DFT results

GGA-PBEsol run on copper chromium disulfide (space group R3m, no. 160) finished: E_f = -0.54 eV atom⁻¹
DFT-LDA run on Sc4O3S3 (space group R32, no. 155) (remark: doubtful: it includes the strain energy of another functional's geometry) finished: E_f = -2.78 eV atom⁻¹
PET-OMat-S (machine-learned potential) run on BN (space group P-6m2), sheet, 1 layer (remark: doubtful: it includes the strain energy of another functional's geometry) finished: E_f = -1.33 eV atom⁻¹
PBE+D3(BJ) run on HfSnS4 (space group C2/m), sheet, 1 layer finished: E_f = -0.97 eV atom⁻¹
GGA-PBEsol run on CuAlW2O8 (copper aluminum tungsten oxide) (space group C2/c, no. 15) finished: E_f = -2.13 eV atom⁻¹
GGA-PBEsol run on lutetium pyrosilicate (space group C2/m, no. 12) finished: E_f = -3.22 eV atom⁻¹
revPBE run on HfZr2Ti3H6 (hafnium zirconium titanium hydride) (space group Pm, no. 6) (remark: doubtful: it includes the strain energy of another functional's geometry) finished: E_f = -0.30 eV atom⁻¹
MACE-MPA-0 (machine-learned potential) run on Al3Ga5As8 (aluminum gallium arsenide) (space group Cm, no. 8) finished: E_f = -0.40 eV atom⁻¹
MACE-MPA-0 (machine-learned potential) run on Pt2Mo-type VNi2 (space group Immm, no. 71) finished: E_f = -0.23 eV atom⁻¹
PET-OMAD-S (machine-learned potential) run on Ba4I5Cl3 (space group Pm) finished: E_f = -2.19 eV atom⁻¹
PW91 run on MnFePdNi2Pt3 (space group Amm2, no. 38) (remark: doubtful: it includes the strain energy of another functional's geometry) finished: E_f = -0.22 eV atom⁻¹
DFT-LDA run on GST (space group Cm, no. 8) finished: E_f = -0.06 eV atom⁻¹ [lab value: Ge2Sb2Te5 (layered tetradymite-like, P-3m1): formation enthalpy -96.16 kJ/mol (298 K, silver-saturated, extrapolated from 455-505 K, EMF of galvanic cells)]
vdW-DF run on Sr5Ta2Nb2O15 (space group P-3m1) (remark: doubtful: it includes the strain energy of another functional's geometry) finished: E_f = -3.24 eV atom⁻¹
LAK run on Li9Bi2Sb (space group Immm) (remark: doubtful: it includes the strain energy of another functional's geometry) finished: E_f = -0.54 eV atom⁻¹
GGA-PBE run on NiAsSe3 (space group C2/m, no. 12) (remark: doubtful: it includes the strain energy of another functional's geometry) finished: E_f = -0.10 eV atom⁻¹
GGA-PBEsol run on TiVSi4 (titanium vanadium silicide) (space group F222, no. 22) finished: E_f = -0.61 eV atom⁻¹
GGA-PBE run on AuCu3-type YIn3 (space group Pm-3m, no. 221) (remark: doubtful: it includes the strain energy of another functional's geometry) finished: E_f = -0.41 eV atom⁻¹
vdW-DF run on Al2PAs (space group Pmc21) finished: E_f = -0.70 eV atom⁻¹
MACE-MPA-0 (machine-learned potential) run on CoCuAl3 intermetallic (space group P3m1, no. 156) finished: E_f = -0.40 eV atom⁻¹
GGA-PBEsol run on WMoIrCo4Cu (space group Pm) finished: E_f = -0.05 eV atom⁻¹
PET-OMAD-S (machine-learned potential) run on TiMo4 intermetallic (space group Fmmm, no. 69) finished: E_f = -0.05 eV atom⁻¹
revTPSS run on WMoS2Se2 (space group Pm, no. 6) (remark: doubtful: it includes the strain energy of another functional's geometry) finished: E_f = -0.75 eV atom⁻¹
r²SCAN run on CoCu2S4 (cobalt copper sulfide) (space group Imma, no. 74) finished: E_f = -0.32 eV atom⁻¹
PBE+D3(BJ) run on Hf3SnSe2S6 (space group C2/m, no. 12) finished: E_f = -1.28 eV atom⁻¹
r²SCAN run on Sc2In2AlN5 (scandium indium aluminum nitride) (space group C2/m, no. 12) finished: E_f = -1.06 eV atom⁻¹
PET-MAD-S 1.6 (machine-learned potential) run on NaLi5Cl4Br2 (space group C2/m) finished: E_f = -1.99 eV atom⁻¹
GGA-PBEsol run on Zr3Ga2 intermetallic (space group P4/mbm, no. 127) finished: E_f = -0.58 eV atom⁻¹
DFT-LDA run on SbTaS2Se2 (space group P-6m2, no. 187) (remark: doubtful: it includes the strain energy of another functional's geometry) finished: E_f = -0.41 eV atom⁻¹
r²SCAN run on TaVNb2Se10 (tantalum vanadium niobium selenide) (space group Pm, no. 6) (remark: doubtful: it includes the strain energy of another functional's geometry) finished: E_f = -0.50 eV atom⁻¹
GGA-PBEsol run on TiGe3N4O2 (space group P1) finished: E_f = -0.89 eV atom⁻¹
PBE+D3(BJ) run on W2Mo2S7Se (space group Pm) finished: E_f = -0.93 eV atom⁻¹
GGA-PBEsol run on Cs2InAlBr2Cl4 (space group I4/mmm, no. 139) finished: E_f = -1.60 eV atom⁻¹